Calculated properties

We ran r2SCAN+rVV10 on K6SrI8 in Fm-3m and found that its mean K Bader volume is 22.9 Å3, its mean Sr Bader volume is 20.6 Å3 and its mean I Bader volume is 61.1 Å3. We ran r2SCAN on BaCd(SeO4)2 in R-3 and found that its energy offset between the first and second valence bands is 0.00 eV. We ran r2SCAN+U on rhombohedral Li₂MnSn₃O₈ in R3̄m and found that its lithium electric field gradient (Vzz) is 0.073 ×10²¹ V/m², its electric field gradient asymmetry η at the lithium nucleus is 0.00, its absolute value of eQV_zz/h at the lithium nucleus is 0.070 MHz, its maximum lithium nuclear quadrupole resonance (NQR) frequency is 0.035 MHz, its manganese electric field gradient (Vzz) is -2.96 ×10²¹ V/m² and its electric field gradient asymmetry η at the manganese nucleus is 0.00. We ran r2SCAN on monoclinic Nb₂W₂Mo₃ in C2/m and found that its mean Nb Bader volume is 14.7 Å3, its mean W Bader volume is 17.9 Å3 and its mean Mo Bader volume is 16.3 Å3. We ran r2SCAN+U on orthorhombic ZnNpO₄ in Cmmm and found that its Zn 3d electron count per atom (filled states) is 9.9, its centroid of the occupied Zn 3d PDOS (E_VBM = 0) is -4.63 eV, its Np 6d electron count per atom (filled states) is 1.6, its centroid of the occupied Np 6d PDOS (E_VBM = 0) is -3.58 eV, its Np 5f electron count per atom (filled states) is 3.6 and its centroid of the occupied Np 5f PDOS (E_VBM = 0) is -1.53 eV. When monoclinic CuAu in C2/m is calculated with r2SCAN, the Cu 3d electron count per atom (filled states) is 9.8, the Cu 3d-band center vs. EF (occupied states) is -2.57 eV, the Au 5d electron count per atom (filled states) is 9.7 and the Au 5d-band center vs. EF (occupied states) is -4.79 eV. When Ag2ZnAl in Cm is calculated with r2SCAN, the resistivity–mean free path product along the worst axis is 11.7 ×10⁻¹⁶ Ω m². We ran r2SCAN on tetragonal SrIrSn₃ in I4mm and found that its formation energy per atom is -0.5 eV atom⁻¹. We ran r2SCAN on tetragonal Sc₃Ru₂Pt in P4/mmm and found that its stiffness matrix element C11 is 265 GPa, its stiffness matrix element C12 is 96.2 GPa, its stiffness matrix element C13 is 98.0 GPa, its stiffness matrix element C33 is 269 GPa, its stiffness matrix element C44 is 54.9 GPa and its stiffness matrix element C66 is 59.4 GPa. We ran r2SCAN on tetragonal DyCu₄Al₈ in I4/mmm and found that its resistivity–mean free path product along the worst axis is 18.2 ×10⁻¹⁶ Ω m². We ran r2SCAN+rVV10 on monoclinic BaC₂O₄·2H₂O in P2₁/c and found that its mean Bader charge on barium atoms is 1.70 e, its mean Bader charge on hydrogen atoms is 0.63 e, its mean Bader charge on carbon atoms is 1.74 e and its mean Bader charge on oxygen atoms is -1.28 e. We ran r2SCAN on NaCl-type GdP (remark: metallic, and in good metals electrons carry most of the heat) and found that its B/G is 1.40, its longitudinal sound velocity is 5.02 km/s, its transverse acoustic velocity is 3.04 km/s, its Debye sound velocity vD is 3.36 km/s, its characteristic Debye temperature Θ is 348 K and its minimum phonon thermal conductivity is 0.75 W/(m K). When orthorhombic SrPd₆Cu₆ in Immm is calculated with r2SCAN, the imaginary part of the dielectric constant due to interband transitions at 0.5 eV is 81, the imaginary part of the dielectric constant due to interband transitions at 0.75 eV is 30, the imaginary part of the dielectric constant due to interband transitions at 1 eV is 22, the imaginary part of the dielectric constant due to interband transitions at 1.25 eV is 24, the imaginary part of the dielectric constant due to interband transitions at 1.5 eV is 24 and the imaginary part of the dielectric constant due to interband transitions at 2 eV is 17. When triclinic C₁₅H₁₅MnN₅O₄ in P1̄ is calculated with r2SCAN+rVV10, the average volume per atom is 9 Å3/atom. When MnCuSb2 in P-3m1 is calculated with r2SCAN, the absolute value of eQV_zz/h at the copper nucleus is 9.24 MHz, the maximum copper nuclear quadrupole resonance (NQR) frequency is 4.62 MHz, the antimony electric field gradient (Vzz) is 9.74 ×10²¹ V/m², the electric field gradient asymmetry η at the antimony nucleus is 0.00, the absolute value of eQV_zz/h at the antimony nucleus is 128 MHz and the maximum antimony nuclear quadrupole resonance (NQR) frequency is 38.4 MHz. When Sc5MgPt4 in P4/mmm is calculated with r2SCAN, the lightness (L*) is 76, the a* (CIELAB colour) is 2, the CIELAB b* is 19 and the chroma (C*ab) is 19. We ran r2SCAN+U on triclinic Li₂MnNpO₆ in P1 and found that its Curie point is 46 K, its mean-field ordering temperature is 56 K, its Curie–Weiss temperature is 56 K, its spin-wave bandwidth is 13 meV, its spin wave stiffness D is 44 meV Å² and its micromagnetic exchange stiffness is 0.65 pJ/m. We ran r2SCAN on tetragonal CrMn₂AlC in P4/mmm and found that its absolute value of eQV_zz/h at the manganese nucleus is 80.3 MHz, its maximum manganese nuclear quadrupole resonance (NQR) frequency is 23.8 MHz, its aluminum electric field gradient (Vzz) is -0.76 ×10²¹ V/m², its electric field gradient asymmetry η at the aluminum nucleus is 0.49, its absolute value of eQV_zz/h at the aluminum nucleus is 2.69 MHz and its maximum aluminum nuclear quadrupole resonance (NQR) frequency is 0.774 MHz. When monoclinic MgMn₃TiO₈ in Cm is calculated with r2SCAN+U, the mean Bader charge on magnesium atoms is 1.76 e, the mean Bader charge on manganese atoms is 1.87 e, the mean Bader charge on titanium atoms is 2.36 e and the mean Bader charge on oxygen atoms is -1.22 e. When the 193Ir Mössbauer spectrum of BiRhIrO6 in P42nm is calculated with r2SCAN, the isomer shift (IS) at the Ir site relative to Ir metal is -0.62 mm/s. When tetragonal Y₅Si₃ in I4/mcm is calculated with r2SCAN, the Y 4d projected DOS at the Fermi level (states/eV per Y atom) is 1.26 and the Si 3p projected DOS at the Fermi level (states/eV per Si atom) is 0.16. We ran r2SCAN on hexagonal ZrNb₆Sn₆ in P6/mmm and found that its formation energy per atom is -0.3 eV atom⁻¹. We ran r2SCAN on the Mössbauer hyperfine parameters of 119Sn in tetragonal Ca₂Ag₄Ga₃Sn in P4̄m2 and found that its Sn Mössbauer isomer shift with respect to CaSnO₃ or SnO₂ is 2.03 mm/s, its quadrupolar splitting for Sn is 0.91 mm/s, its tin electric field gradient (Vzz) is -11.0 ×10²¹ V/m² and its electric field gradient asymmetry η at the tin nucleus is 0.00. When La2Pd4InAs3 in P-4m2 is calculated with r2SCAN, the lanthanum electric field gradient (Vzz) is -5.96 ×10²¹ V/m², the electric field gradient asymmetry η at the lanthanum nucleus is 0.63, the absolute value of eQV_zz/h at the lanthanum nucleus is 29.7 MHz, the maximum lanthanum nuclear quadrupole resonance (NQR) frequency is 6.10 MHz, the indium electric field gradient (Vzz) is -14.3 ×10²¹ V/m² and the electric field gradient asymmetry η at the indium nucleus is 0.00.